Calculated properties

We ran DFT (PBEsol) on a neutral Ga-on-Ni antisite (site 1 of 3) in Y2Ni4Ga3Si in P-4m2 (30-atom cell, from the pure elements) and found that its defect formation energy is -0.09 eV.